Q: What does HISS+SOC give for GaCuPdLa (R3m, No. 160)?
A: The calculated band gap is 0.00 eV.

Q: What does r²SCAN give for SnSiN2 (Ima2) (at 20 GPa)?
A: The length of lattice vector a is 5.291 Å, the b is 7.211 Å, the cell parameter along the c axis is 4.736 Å, the calculated density is 6.426 g/cm3, the mean nearest-neighbor separation is 1.833 Å and the shortest N–neighbor distance in the first coordination shell is 1.692 Å.

Task: estimate the PET-OMat-S (machine-learned potential) result for AuNi2ZrHf (Cmmm, No. 65).
Answer: average volume per atom 16.3 Å3/atom

Task: estimate the GGA-PBEsol result for a sheet of AlOCl (on the lattice of VOCl).
Answer: E_vac − E_VBM 8.10 eV

Task: estimate the r2SCAN+rVV10 result for PdGeS2Se (C2/m, No. 12) (+0.75% biaxial strain in the (010) plane).
Answer: mh* (harmonic average over directions) 1.355 m₀, total energy per atom referenced to zero strain 0.193 meV atom⁻¹ and average in-plane stress (σxx + σyy)/2 (tensile > 0) 0.326 GPa

Task: estimate the rVV10 result for Cu5Nb3Ti2 (P4/mmm, No. 123).
Answer: density of states within about 0.2 eV of the Fermi energy 1.021 states/eV per atom

Q: What does GGA-PBEsol give for MnCrVGe (F-43m, No. 216) (-3.6% uniaxial strain along [110], other dimensions held) (remark: doubtful)?
A: The mean nearest-neighbor separation is 2.431 Å, the shortest Cr–neighbor distance in the first coordination shell is 2.434 Å and the largest Cr–ligand distance in the first coordination shell is 2.495 Å.

Task: estimate the SG4 result for HgCd6Te7 (R3m, No. 160) (remark: doubtful: it includes the strain energy of another functional's geometry).
Answer: E_f -0.30 eV per atom

Task: estimate the GGA-PBEsol result for CoIr2W (Cmcm, No. 63).
Answer: E_f -0.29 eV per atom

Q: What does GGA-PBEsol give for ScGeIO6 (P312, No. 149) (remark: doubtful: the cell's symmetry or starting geometry may have kept it from a lower structure)?
A: The median energy of optical transitions is 5.808 eV.

Task: estimate the GGA-PBEsol result for L12 AuPd3 (remark: doubtful).
Answer: density of states within about 0.2 eV of the Fermi energy 1.351 states/eV per atom

Q: What does GGA-PBEsol give for Hg3S2Se (P-4m2, No. 115) (remark: doubtful: two programs disagree under PBEsol)?
A: The E_f is -0.22 eV per atom.

Task: estimate the rVV10 result for C34H22S4 (C2/m) (at 0.5 GPa).
Answer: calculated band gap 0.84 eV

Q: What does PET-OMat-S (machine-learned potential) give for Cr3Cu (P63/mmc)?
A: The average volume per atom is 11.7 Å3/atom.

Task: estimate the optB88-vdW result for MoW2Se6 (P-6m2, No. 187) (at 2 GPa).
Answer: average electron effective mass 0.58 m₀

Task: estimate the PET-MAD-S 1.6+D3(BJ) (machine-learned potential) result for Bi6Se4S2Te3 (P-1, No. 2).
Answer: E_f -0.37 eV per atom

Task: estimate the PET-OMat-S (machine-learned potential) result for InFe4Ti (F-43m, No. 216).
Answer: bulk modulus K 102 GPa

Q: What does r²SCAN give for ReW3O12 (I4mm, No. 107)?
A: The calculated density is 6.995 g/cm3, the length of lattice vector a is 7.545 Å and the cell parameter along the c axis is 7.755 Å.

Q: What does r²SCAN give for AlGa2ZnBa (I-4m2, No. 119)?
A: The average volume per atom is 22.1 Å3/atom.

Q: What does HSE give for Mg6SSeTe4 (P3m1) (+3.38% shear strain between [0001] and [11-20])?
A: The mean nearest-neighbor separation is 2.653 Å, the shortest Se–neighbor distance in the first coordination shell is 2.563 Å and the largest Se–ligand distance in the first coordination shell is 2.646 Å.

Q: What does WC give for PbPtMgLi (F-43m, No. 216)?
A: The calculated band gap is 0.00 eV.

Task: estimate the r²SCAN result for Mg2Ta2O7 (C2/m).
Answer: average electron effective mass 1.81 m₀

Task: estimate the r2SCAN+D3(BJ) result for C4H5N3Se (P-1, No. 2).
Answer: E_f 0.00 eV per atom

Task: estimate the rVV10 result for OsN3O3Br (P63mc, No. 186) (remark: doubtful: two programs disagree under rVV10).
Answer: mh* (harmonic average over directions) 1.511 m₀